Calculated properties

Formula	System	Theory	Remark	Result
β-Ga2O3 (C2/m) with Nb on 2.5% of the Ga sites (9.5×10²⁰ cm⁻³)	periodic array of neutral dopants, site beside 6 O, at the undoped r2SCAN lattice, site symmetry m, no spin-orbit coupling	LAK on r2SCAN geometries	not checked against measurements; dopant states pin the Fermi level, so the carrier count is an estimate	VBM shift upon doping, with host-core alignment -0.038 eV; unfolded weight at the valence band edge E_v 98 %; niobium character of the valence band edge 0.0 %; difference in valence band edge energy between spin channels (minority minus majority) 0.001 eV; doping-induced conduction band edge shift (aligned at the host cores) 0.065 eV; fraction of spectral weight preserved at the conduction band edge 93 %
SnO2 (P42/mnm) with Hf on 4.17% of the Sn sites (1.1×10²¹ cm⁻³)	periodic array of neutral dopants, at the undoped r2SCAN lattice, no spin-orbit coupling	TASK on r2SCAN geometries	not checked against measurements	VBM shift upon doping, with host-core alignment -0.001 eV; unfolded weight at the valence band edge E_v 100 %; hafnium character of the valence band edge 0.0 %; doping-induced conduction band edge shift (aligned at the host cores) 0.160 eV; fraction of spectral weight preserved at the conduction band edge 96 %; Hf contribution to the conduction band minimum 0.8 %
GaAs (F-43m) with 6.25% of the Ga atoms replaced by Be (1.4×10²¹ cm⁻³)	neutral dopants arranged periodically, fixed undoped r2SCAN cell, without spin-orbit interaction	HSE06 on r2SCAN geometries	not checked against measurements	VBM shift upon doping, with host-core alignment 0.114 eV; unfolded weight at the valence band edge E_v 99 %; beryllium character of the valence band edge 1.1 %; doping-induced conduction band edge shift (aligned at the host cores) 0.145 eV; fraction of spectral weight preserved at the conduction band edge 98 %; Be contribution to the conduction band minimum 1.4 %
Ga-doped Si₃Ge (P-4m2, 2.08% of Si sites substituted, 7.5×10²⁰ cm⁻³)	ordered alloy, periodic array of neutral dopants, site beside 2 Si and 2 Ge, at the undoped r2SCAN lattice, site symmetry mm2, no spin-orbit coupling	TASK on r2SCAN geometries	not checked against measurements; another form is close in energy, and other methods may prefer it	VBM shift upon doping, with host-core alignment 0.121 eV; unfolded weight at the valence band edge E_v 97 %; gallium character of the valence band edge 3.5 %; doping-induced conduction band edge shift (aligned at the host cores) 0.066 eV; fraction of spectral weight preserved at the conduction band edge 98 %; Ga contribution to the conduction band minimum 1.1 %
bulk InAs (F-43m) in which 3.7% of the arsenic sites are occupied by carbon (impurity density 6.6×10²⁰ cm⁻³)	periodic dopant array, charge state q = 0, cell fixed to the undoped r2SCAN+rVV10 lattice, no SOC	HSE06 on r2SCAN geometries	not checked against measurements	VBM shift upon doping, with host-core alignment 0.054 eV; unfolded weight at the valence band edge E_v 98 %; carbon character of the valence band edge 2.1 %; doping-induced conduction band edge shift (aligned at the host cores) -0.081 eV; fraction of spectral weight preserved at the conduction band edge 96 %; C contribution to the conduction band minimum 3.0 %
silicon (space group Fd-3m) substitutionally doped with gallium to 9.2×10²⁰ atoms/cm³ (1.85 atomic percent)	neutral dopants arranged periodically, fixed undoped r2SCAN cell, without spin-orbit interaction	LAK on r2SCAN geometries	not checked against measurements	VBM shift upon doping, with host-core alignment 0.184 eV; unfolded weight at the valence band edge E_v 88 %; gallium character of the valence band edge 8.5 %; doping-induced conduction band edge shift (aligned at the host cores) 0.070 eV; fraction of spectral weight preserved at the conduction band edge 99 %; Ga contribution to the conduction band minimum 1.5 %
In2O3 (Ia-3) with Nb on 3.12% of the In sites (9.5×10²⁰ cm⁻³)	periodic array of neutral dopants, site beside 6 O, at the undoped r2SCAN lattice, site symmetry 2, no spin-orbit coupling	LAK on r2SCAN geometries	not checked against measurements; another form is close in energy, and other methods may prefer it	VBM shift upon doping, with host-core alignment -0.077 eV; unfolded weight at the valence band edge E_v 89 %; niobium character of the valence band edge 0.0 %; doping-induced conduction band edge shift (aligned at the host cores) 0.014 eV; fraction of spectral weight preserved at the conduction band edge 98 %; Nb contribution to the conduction band minimum 0.5 %
SiGe (F-43m) with Sn on 3.12% of the Ge sites (7.3×10²⁰ cm⁻³)	ordered alloy, periodic array of neutral dopants, at the undoped r2SCAN lattice, no spin-orbit coupling	TASK on r2SCAN geometries	not checked against measurements	VBM shift upon doping, with host-core alignment 0.028 eV; unfolded weight at the valence band edge E_v 99 %; tin character of the valence band edge 3.2 %; doping-induced conduction band edge shift (aligned at the host cores) 0.000 eV; fraction of spectral weight preserved at the conduction band edge 98 %; Sn contribution to the conduction band minimum 1.7 %
InP (F-43m) with 6.25% of the In atoms replaced by Mg (1.2×10²¹ cm⁻³)	periodic dopant array, charge state q = 0, cell fixed to the undoped r2SCAN+rVV10 lattice, no SOC	LAK on r2SCAN geometries	not checked against measurements	VBM shift upon doping, with host-core alignment 0.055 eV; unfolded weight at the valence band edge E_v 98 %; magnesium character of the valence band edge 0.5 %; doping-induced conduction band edge shift (aligned at the host cores) 0.159 eV; fraction of spectral weight preserved at the conduction band edge 97 %; Mg contribution to the conduction band minimum 0.5 %
Si₃Ge (P-4m2) doped with 7.5×10²⁰ cm⁻³ phosphorus (6.25% of the Ge sites)	chemically ordered alloy, periodic neutral impurities, r2SCAN lattice of the undoped host, spin-orbit coupling neglected	r²SCAN	not checked against measurements	VBM shift upon doping, with host-core alignment -0.065 eV; unfolded weight at the valence band edge E_v 98 %; phosphorus character of the valence band edge 1.4 %; doping-induced conduction band edge shift (aligned at the host cores) -0.071 eV; fraction of spectral weight preserved at the conduction band edge 97 %; P contribution to the conduction band minimum 4.2 %
cubic In₂O₃ (Ia-3) doped with 1.9×10²¹ cm⁻³ Zr (6.25% of the In sites)	charge-neutral periodic doping, site bonded to 6 oxygen atoms, cell fixed to the undoped r2SCAN lattice, dopant site symmetry 2, no spin-orbit interaction	LAK on r2SCAN geometries	not checked against measurements; another form is close in energy, and other methods may prefer it	VBM shift upon doping, with host-core alignment -0.105 eV; unfolded weight at the valence band edge E_v 90 %; zirconium character of the valence band edge 0.2 %; doping-induced conduction band edge shift (aligned at the host cores) 0.124 eV; fraction of spectral weight preserved at the conduction band edge 95 %; Zr contribution to the conduction band minimum 1.1 %
P42/mnm SnO₂ containing 5.7×10²⁰ H atoms/cm³ in place of 1.04% of the O atoms	neutral dopants arranged periodically, fixed undoped r2SCAN cell, without spin-orbit interaction	r²SCAN	not checked against measurements	VBM shift upon doping, with host-core alignment -0.020 eV; unfolded weight at the valence band edge E_v 96 %; hydrogen character of the valence band edge 0.0 %; doping-induced conduction band edge shift (aligned at the host cores) 0.107 eV; fraction of spectral weight preserved at the conduction band edge 96 %; H contribution to the conduction band minimum 1.1 %
2H-MoS₂ (P63/mmc) with 6.25% of the S atoms replaced by P (2.3×10²¹ cm⁻³)	non-SOC calculation, bulk layered phase, ordered array of charge-neutral dopants, undoped lattice constants from r2SCAN+rVV10	LAK on r2SCAN+rVV10 geometries	not checked against measurements	VBM shift upon doping, with host-core alignment 0.315 eV; unfolded weight at the valence band edge E_v 82 %; phosphorus character of the valence band edge 11 %; doping-induced conduction band edge shift (aligned at the host cores) 0.056 eV; fraction of spectral weight preserved at the conduction band edge 92 %; P contribution to the conduction band minimum 0.6 %
hexagonal 2H-MoSe₂ (P63/mmc) with Se sites 2.08% occupied by P (6.7×10²⁰ dopants/cm³)	non-SOC calculation, bulk layered phase, ordered array of charge-neutral dopants, undoped lattice constants from r2SCAN+rVV10	TASK on r2SCAN+rVV10 geometries	not checked against measurements	VBM shift upon doping, with host-core alignment 0.134 eV; unfolded weight at the valence band edge E_v 86 %; phosphorus character of the valence band edge 6.0 %; doping-induced conduction band edge shift (aligned at the host cores) 0.030 eV; fraction of spectral weight preserved at the conduction band edge 98 %; P contribution to the conduction band minimum 0.2 %
Si-doped InGaZnO₄ (R3m, 6.25% of In sites, 7.7×10²⁰ cm⁻³)	layered Ga/Zn ordering, periodically repeated neutral impurities, r2SCAN lattice of the pure host crystal, spin-orbit coupling not included	LAK on r2SCAN geometries	not checked against measurements	VBM shift upon doping, with host-core alignment 0.009 eV; unfolded weight at the valence band edge E_v 97 %; silicon character of the valence band edge 0.0 %; doping-induced conduction band edge shift (aligned at the host cores) -0.069 eV; fraction of spectral weight preserved at the conduction band edge 99 %; Si contribution to the conduction band minimum 1.0 %
β-Ga2O3 (C2/m) with Nb on 8.33% of the Ga sites (3.2×10²¹ cm⁻³)	periodic array of neutral dopants, site beside 6 O, at the undoped r2SCAN lattice, site symmetry m, no spin-orbit coupling	r²SCAN	not checked against measurements; dopant states pin the Fermi level, so the carrier count is an estimate	VBM shift upon doping, with host-core alignment -0.101 eV; unfolded weight at the valence band edge E_v 95 %; niobium character of the valence band edge 0.2 %; difference in valence band edge energy between spin channels (minority minus majority) 0.014 eV; doping-induced conduction band edge shift (aligned at the host cores) 0.148 eV; fraction of spectral weight preserved at the conduction band edge 54 %
GaN (P63mc) with Ge on 2.08% of the Ga sites (9.2×10²⁰ cm⁻³)	periodic array of neutral dopants, at the undoped r2SCAN lattice, no spin-orbit coupling	r²SCAN	not checked against measurements	VBM shift upon doping, with host-core alignment -0.039 eV; unfolded weight at the valence band edge E_v 98 %; germanium character of the valence band edge 0.1 %; doping-induced conduction band edge shift (aligned at the host cores) -0.084 eV; fraction of spectral weight preserved at the conduction band edge 99 %; Ge contribution to the conduction band minimum 1.6 %
ZnO (space group P63mc) with 1.39% Al occupancy of the Zn sites (5.9×10²⁰ Al atoms per cm³)	neutral dopants arranged periodically, fixed undoped r2SCAN cell, without spin-orbit interaction	TASK on r2SCAN geometries	not checked against measurements	VBM shift upon doping, with host-core alignment -0.026 eV; unfolded weight at the valence band edge E_v 96 %; aluminum character of the valence band edge 0.0 %; doping-induced conduction band edge shift (aligned at the host cores) -0.041 eV; fraction of spectral weight preserved at the conduction band edge 100 %; Al contribution to the conduction band minimum 0.4 %
InGaZnO4 (R3m) with Sb on 6.25% of the Zn sites (7.7×10²⁰ cm⁻³)	crystal with Ga and Zn in separate layers, periodic array of neutral dopants, at the undoped r2SCAN lattice, site symmetry m, no spin-orbit coupling	LAK on r2SCAN geometries	not checked against measurements	VBM shift upon doping, with host-core alignment -0.067 eV; unfolded weight at the valence band edge E_v 86 %; antimony character of the valence band edge 0.1 %; doping-induced conduction band edge shift (aligned at the host cores) 0.361 eV; fraction of spectral weight preserved at the conduction band edge 64 %; Sb contribution to the conduction band minimum 12 %
P63mc GaN containing 2.7×10²¹ cm⁻³ of O_N substitutional defects (6.25% of N sites)	neutral dopants arranged periodically, fixed undoped r2SCAN cell, without spin-orbit interaction	TASK on r2SCAN geometries	not checked against measurements	VBM shift upon doping, with host-core alignment -0.100 eV; unfolded weight at the valence band edge E_v 90 %; oxygen character of the valence band edge 0.6 %; doping-induced conduction band edge shift (aligned at the host cores) -0.478 eV; fraction of spectral weight preserved at the conduction band edge 91 %; O contribution to the conduction band minimum 5.8 %
P63mc GaN containing 1.2×10²¹ cm⁻³ of S_N substitutional defects (2.78% of N sites)	neutral dopants arranged periodically, fixed undoped r2SCAN cell, without spin-orbit interaction	r²SCAN	not checked against measurements	VBM shift upon doping, with host-core alignment -0.040 eV; unfolded weight at the valence band edge E_v 98 %; sulfur character of the valence band edge 1.5 %; doping-induced conduction band edge shift (aligned at the host cores) -0.015 eV; fraction of spectral weight preserved at the conduction band edge 98 %; S contribution to the conduction band minimum 0.9 %
Te-substituted 3C-SiC (F-43m, 1.56% of the Si sublattice, dopant concentration 7.6×10²⁰ cm⁻³)	neutral dopants arranged periodically, fixed undoped r2SCAN cell, without spin-orbit interaction	LAK on r2SCAN geometries	not checked against measurements	VBM shift upon doping, with host-core alignment -0.043 eV; unfolded weight at the valence band edge E_v 98 %; tellurium character of the valence band edge 0.2 %; doping-induced conduction band edge shift (aligned at the host cores) -0.173 eV; fraction of spectral weight preserved at the conduction band edge 97 %; Te contribution to the conduction band minimum 9.2 %
3C-SiC:N (F-43m, [N] = 3.0×10²¹ cm⁻³, 6.25% of C sites)	neutral dopants arranged periodically, fixed undoped r2SCAN cell, without spin-orbit interaction	HSE06 on r2SCAN geometries	not checked against measurements	VBM shift upon doping, with host-core alignment -0.143 eV; unfolded weight at the valence band edge E_v 96 %; nitrogen character of the valence band edge 2.2 %; doping-induced conduction band edge shift (aligned at the host cores) -0.182 eV; fraction of spectral weight preserved at the conduction band edge 99 %; N contribution to the conduction band minimum 2.4 %
SiGe (F-43m) with Bi on 3.7% of the Si sites (8.7×10²⁰ cm⁻³)	ordered alloy, periodic array of neutral dopants, at the undoped r2SCAN lattice, no spin-orbit coupling	LAK on r2SCAN geometries	not checked against measurements	VBM shift upon doping, with host-core alignment -0.010 eV; unfolded weight at the valence band edge E_v 98 %; bismuth character of the valence band edge 4.4 %; doping-induced conduction band edge shift (aligned at the host cores) -0.082 eV; fraction of spectral weight preserved at the conduction band edge 89 %; Bi contribution to the conduction band minimum 5.5 %